1. adsorbate-free monoclinic ZrO$_{2}$(-111) surface, ordered monolayer of the phosphonic acid C12H24F3O3P (R-PO(OH)2 → RPO3H* + H*, R = 12,12,12-trifluorododecyl, H* on a surface anion), 2-molecule cell, 4.51 molecules/nm²: optB88-vdW on rev-vdW-DF2 geometries (remark: not checked against measurements; a proton has passed between the heads, so the equation gives their average form) reaction energy per molecule relative to the uncoated surface and gas-phase molecules (negative = favorable) -3.88 eV
2. bare rutile SnO$_{2}$(110), ordered monolayer of the carboxylic acid C7H6O2 (R-COOH → RCOO* + H*, R = phenyl, H* on a surface anion), 1-molecule cell, 2.33 molecules/nm²: rev-vdW-DF2 (remark: not checked against measurements; sensitive to the slab's thickness) reaction energy per molecule relative to the uncoated surface and gas-phase molecules (negative = favorable) -2.68 eV, area-normalized reaction energy with respect to the uncoated substrate and the vapor (negative values favorable) -6.2 eV/nm²
3. bare tetragonal SrTiO3(001), TiO2-ended, ordered monolayer of the amine C4H11N (R-NH2 → RNH2*, R = butyl), 1-molecule cell, 3.3 molecules/nm²: rev-vdW-DF2 (remark: not checked against measurements) reaction energy per molecule relative to the uncoated surface and gas-phase molecules (negative = favorable) -1.44 eV, area-normalized reaction energy with respect to the uncoated substrate and the vapor (negative values favorable) -4.8 eV/nm²